DFT results

Calculations on the BH/Pt(111) adsorption system with rev-vdW-DF2 yield a closest B(ads)–Pt(surf) contact of 2.08 Å and a length of the B–H bond in the adsorbed state of 1.20 Å.